Simulation summary

crystal, space group, system, theory, remark, result
monoclinic HfO2, P2_1/c, "Si_{Hf}-N_{i}, charge state +2, C1 symmetry", DFT-r2SCAN, -, average distance between the defect N atom and 2 neighboring O atoms 1.316 angstrom; average distance between the defect Si atom and 2 neighboring O atoms 1.659 angstrom; total spin moment m_spin 1 Bohr magnetons
an adatom of K on free-standing monolayer phosphorene, -, -, DFT-HSE06, -, most stable charge state for EF at midgap 1 e; highest thermodynamically stable charge state 1 e; lowest stable charge state 0.00 e
isolated slab with 6 metal-atom layers built from bulk antipolar Pbca ZrO2 in the (001) orientation, -, "indexed with a = 10.1 Å, b = 5.3 Å, c = 5.1 Å, coverage of 5 H2O per 53 Å² on each surface", LDA on r2SCAN+rVV10 geometries, not checked against measurements; some molecules are loosely bound and turn easily; sensitive to the arrangement of H, absolute difference in E_vac between the top and bottom surfaces 1.02 eV
the reaction Ti(CH3CH(CH2)CH3)Br3* → Ti(CH3C(CH2)CH3)Br3* + H* on Al-terminated Al3Ti(110), -, -, r2SCAN+rVV10//rev-vdW-DF2, this method puts whole depositions too far uphill, "surface reaction energy ΔE, each adsorbate in its own cell 0.46 eV"
La impurity replacing Hf at the 180° DW on (010) in the polar o-phase (Pca2_1) of Hf0.5Zr0.5O2, -, "with the tetragonal pattern reversed and the polar layers in register, which is locally Pbca, cations ordered in planes that alternate along c, at +1% biaxial strain across the polar axis, charge -1, defect at (0, 0, 0) of the non-polar parent's cell, one defect per 53 Å² of wall, wall moving with oxygen crossing the cation plane", r2SCAN+rVV10, not checked against measurements, "barrier to domain-wall motion in the defect-free reference, same wall area 0.780 eV"
bare W(110), -, "ZrCl4 adsorbed on a full inhibitor layer of (dimethylamino)trimethylsilane (bound by SiMe3(NMe2) → SiC5H14N* + ½ H2; 2.0 per nm²), 1.48 nm² cell", r2SCAN+rVV10, "not checked against measurements; the inhibitors move aside, over an unknown barrier", "energy of molecular adsorption, with negative values meaning bound -1.77 eV"
coherent epitaxial Pt film on Nb(100), -, -, RPBE, the same calculation in r2SCAN+rVV10 missed its lab check on wetting, "energy cost per film atom of growing monolayer 1 from strain-free bulk metal (negative when wetting is favoured) -1.61 eV; ΔEf (ML 2) per atom vs. unstrained bulk metal -0.05 eV; ΔEf (ML 3) per atom vs. unstrained bulk metal 0.31 eV; areal energy cost of depositing the first monolayer from the bulk metal (negative if favorable) -2.33 J/m^2; −E_ads per atom for the first monolayer, relative to free atoms (positive = bound) 6.44 eV; energy per atom for the first ML to go subsurface, under the outermost substrate layer 0.94 eV"
"H-terminated Si(001)-(2×1) with one monolayer of Ge on top, bare only at the reaction site", -, "reaction B2H6(g) → BH3* + BH3(g) (dissociative adsorption) at the two atoms of one dimer (bare Ge and bare Ge), cell cross-section 2.36 nm² parallel to the surface", RPBE//r2SCAN+rVV10, not checked against measurements, "precursor-state adsorption energy before reaction (negative = bound) 0.19 eV; reaction energy after desorption of the gaseous product, relative to the separated reactants 0.94 eV"
H transfer from adsorbed CNH to the Ni/Si-terminated NiSi(010) surface (unit cell with b < a < c) to give CN* and H*, -, -, optB88-vdW//rev-vdW-DF2, not checked against measurements, "surface reaction energy ΔE, each adsorbate in its own cell -0.19 eV"
"adsorbed SiH4 on hydroxylated anatase-TiO2(001), 4.7 terminal OH/nm²", -, associative (non-dissociative) adsorption at 0.78 nm⁻², HSE06-D3//r2SCAN+rVV10, not checked against measurements; the real surface's reconstruction is left out, "E_slab+ads − E_slab − E_ads,free -0.35 eV"
β-Si3N4, P6_3/m, "Pt_{i} defect, total magnetic moment 0 μB for q = +2 and 1 μB for q = +1", HISS, "the spin is unsure; a lower electronic state was found; such barriers missed their lab check, and real ones can be far lower", "classical activation energy for hole capture at charge +1, from the CC diagram 0.01 eV; Marcus barrier for valence-band hole capture by the +1 charge state 0.01 eV"
AbbA BcA-stacked parallel SnS2-on-GaSe heterobilayer, -, "site order bottom to top, uppercase = anion, coherently strained layers", DFT (LDA), not checked against measurements, valence band edge referenced to the upper vacuum level -6.089 eV; CB edge position vs. top vacuum level -5.472 eV